First-principles data

PSN (P4/mmm, No. 123)
functional: PBEsol
remark: doubtful
directional harmonic mean hole mass ⟨1/mh*⟩⁻¹: 0.441 m0

Al1 As6 Ga5 (P3m1, No. 156), +2.4% biaxial strain parallel to (0001), zero out-of-plane strain
functional: GLLB-SC
computed minimum direct band gap: 0.626 eV

Mo1 Sn1 Te6 Ti1 (Cm, No. 8), (001) plane strained biaxially by -0.5%
functional: LDA
computed band gap Eg: 0.00 eV

rhombohedral barium metatitanate, (0001) plane strained biaxially by -3%
functional: WC
E_strained − E_unstrained: 26.30 meV/atom
mean in-plane stress (negative in compression): -11.70 GPa

ordered Cd0.25Zn0.75O (R3m, No. 160), (0001) plane strained biaxially by -1.5%
functional: MACE-MPA-0+D3(BJ) (machine-learned potential)
E_strained − E_unstrained: 3.506 meV/atom
mean in-plane stress (negative in compression): -2.887 GPa

Bi1 Sb1 Se3, sheet, -2% uniaxial strain along the shortest lattice vector
functional: PBEsol
computed minimum direct band gap: 1.016 eV

hexagonal barium dibromide
functional: PBEsol
computed minimum direct band gap: 3.674 eV

Co1 Fe2 Pd1 (Pmmm, No. 47), (010) plane strained biaxially by -1.5%
functional: PBEsol
distance from cobalt to the furthest atom in its first coordination sphere: 2.929 Å
εzz (z normal to the (010) plane): 2.330 %